First-principles data

Formula & Case & Theory & Remark & Result \\
\hline
amorphous In-Ga-Zn oxide (In:Ga:Zn = 1:4:1) & O atom (bonded to 3 Ga and 1 Zn at 1.89 to 2.29 Å), defect-free, quenched sample 1 & DFT (r2SCAN) & such values missed their lab check; a learned potential made the glass & ¹⁷O NMR quadrupolar coupling parameter C_Q -4.29 MHz; η$_{Q}$ 0.55 \\
gas-phase dissociation GeMe(NH2)2⁺ → GeMe(NH2) + NH2⁺ & - & ωB97M-V//ωB97X-D3(BJ) & not checked against measurements & dissociation energy at 0 K 7.08 eV \\